Calculated properties

[r²SCAN+rVV10] KCuThS3 (space group Cmcm): pressure dependence of the mean index of refraction d⟨n⟩/dP = 27.11 10⁻³ per GPa, maximum stress-optic coefficient = 19 per TPa, largest longitudinal-mode acousto-optic figure of merit = 71.25 10⁻¹⁵ s³/kg, maximum Brillouin figure of merit n⁷p²/(ρv) = 669.2 10⁻⁹ m² s/kg
[r²SCAN+rVV10] sodium hexachlorotitanate (space group No. 164): pressure dependence of the mean index of refraction d⟨n⟩/dP = 31.52 10⁻³ per GPa, maximum stress-optic coefficient = 26.11 per TPa, largest longitudinal-mode acousto-optic figure of merit = 38.75 10⁻¹⁵ s³/kg, maximum Brillouin figure of merit n⁷p²/(ρv) = 531 10⁻⁹ m² s/kg
[r²SCAN+rVV10] K2Ge2O3 (space group No. 199): pressure dependence of the mean index of refraction d⟨n⟩/dP = 14.96 10⁻³ per GPa, maximum stress-optic coefficient = 11.3 per TPa, largest longitudinal-mode acousto-optic figure of merit = 9.38 10⁻¹⁵ s³/kg, maximum Brillouin figure of merit n⁷p²/(ρv) = 359.1 10⁻⁹ m² s/kg
[r²SCAN+rVV10] CsLaIn4I8 (space group No. 82): pressure dependence of the mean index of refraction d⟨n⟩/dP = 97.58 10⁻³ per GPa, largest longitudinal-mode acousto-optic figure of merit = 397.03 10⁻¹⁵ s³/kg, maximum Brillouin figure of merit n⁷p²/(ρv) = 3136 10⁻⁹ m² s/kg
[r²SCAN+rVV10] SrCN2 (space group Pnnm): pressure dependence of the mean index of refraction d⟨n⟩/dP = 7.81 10⁻³ per GPa, maximum stress-optic coefficient = 62.8 per TPa, largest longitudinal-mode acousto-optic figure of merit = 11.93 10⁻¹⁵ s³/kg, maximum Brillouin figure of merit n⁷p²/(ρv) = 449.6 10⁻⁹ m² s/kg
[r²SCAN+rVV10] MoTe3O9 (space group No. 159): pressure dependence of the mean index of refraction d⟨n⟩/dP = 29.36 10⁻³ per GPa, maximum stress-optic coefficient = 6.49 per TPa, largest longitudinal-mode acousto-optic figure of merit = 47.10 10⁻¹⁵ s³/kg, maximum Brillouin figure of merit n⁷p²/(ρv) = 1127.6 10⁻⁹ m² s/kg
[r²SCAN+rVV10] sodium trisulfide (space group No. 15): pressure dependence of the mean index of refraction d⟨n⟩/dP = 48.07 10⁻³ per GPa, maximum stress-optic coefficient = 61.7 per TPa, largest longitudinal-mode acousto-optic figure of merit = 131.61 10⁻¹⁵ s³/kg, maximum Brillouin figure of merit n⁷p²/(ρv) = 4995 10⁻⁹ m² s/kg
[r²SCAN+rVV10] YInS2 (space group No. 166): pressure dependence of the mean index of refraction d⟨n⟩/dP = 36.56 10⁻³ per GPa, maximum stress-optic coefficient = 35.88 per TPa, largest longitudinal-mode acousto-optic figure of merit = 77.73 10⁻¹⁵ s³/kg, maximum Brillouin figure of merit n⁷p²/(ρv) = 4891 10⁻⁹ m² s/kg
[r²SCAN+rVV10] Ca9Sn3Si4O16I8 (space group P1): pressure dependence of the mean index of refraction d⟨n⟩/dP = 23.80 10⁻³ per GPa, maximum stress-optic coefficient = 16.88 per TPa, largest longitudinal-mode acousto-optic figure of merit = 32.15 10⁻¹⁵ s³/kg, maximum Brillouin figure of merit n⁷p²/(ρv) = 608 10⁻⁹ m² s/kg
[r²SCAN+rVV10] CsRb3(SeH)2I2 (space group No. 166): pressure dependence of the mean index of refraction d⟨n⟩/dP = 49.91 10⁻³ per GPa, maximum stress-optic coefficient = 31.83 per TPa, largest longitudinal-mode acousto-optic figure of merit = 68.20 10⁻¹⁵ s³/kg, maximum Brillouin figure of merit n⁷p²/(ρv) = 349.4 10⁻⁹ m² s/kg
[r²SCAN+rVV10] Cs2BaPbCl6 (space group P21/c): pressure dependence of the mean index of refraction d⟨n⟩/dP = 28.56 10⁻³ per GPa, largest longitudinal-mode acousto-optic figure of merit = 38.67 10⁻¹⁵ s³/kg, maximum Brillouin figure of merit n⁷p²/(ρv) = 329 10⁻⁹ m² s/kg
[r²SCAN+rVV10] Cs2GeCl2F2 (space group No. 62): pressure dependence of the mean index of refraction d⟨n⟩/dP = 32.35 10⁻³ per GPa, maximum stress-optic coefficient = 14.3 per TPa, largest longitudinal-mode acousto-optic figure of merit = 35.07 10⁻¹⁵ s³/kg, maximum Brillouin figure of merit n⁷p²/(ρv) = 341.8 10⁻⁹ m² s/kg
[r2SCAN] Ga2MoO6 (space group No. 136): pressure dependence of the mean index of refraction d⟨n⟩/dP = -1.39 10⁻³ per GPa, maximum stress-optic coefficient = 4.57 per TPa, largest longitudinal-mode acousto-optic figure of merit = 3.97 10⁻¹⁵ s³/kg, maximum Brillouin figure of merit n⁷p²/(ρv) = 193.3 10⁻⁹ m² s/kg